First-principles data

r2SCAN molecular dynamics run on Br-modified Mo(110) (7.2 Br nm⁻² added to the bare surface), recoil ejection of MoBr from the surface, recoil of 11.04 eV along the outward normal given to the entire MoBr group with the ligands it shares with neighbours, 10 Mo–Mo, 1 Mo–Br and 2 Br–Mo surface bonds, Mo 2.07 Å beneath the top atom, cell area 0.84 nm², 0 K, one trajectory finished: largest slab-atom displacement at the moment the ejected MoBr comes clear = 2.78 Å
r2SCAN molecular dynamics run on initially bare TiN(100), then modified (added H: 5.6 per nm²), recoil ejection of TiH from the surface, kick along the outward normal to the group TiH as a whole, which has 4 Ti-N and 1 Ti-H bonds to the surface and whose Ti lies 2.19 Å below the highest atom, 0.71 nm² cell at 0 K, one trajectory after a recoil of 8.847 eV finished: largest slab-atom displacement at the moment the ejected TiH comes clear = 0.38 Å
r2SCAN molecular dynamics run on rearranged form of amorphous SiO2 with OH, recoil ejection of Si(OH) from the surface, kick along the outward normal to the group Si(OH) as a whole, which has 3 Si-O bonds to the surface and whose Si lies 1.69 Å below the highest atom, 1.45 nm² cell at 0 K, one trajectory after a recoil of 25.65 eV (remark: a learned potential made the glass) finished: largest slab-atom displacement at the moment the ejected Si(OH) comes clear = 1.41 Å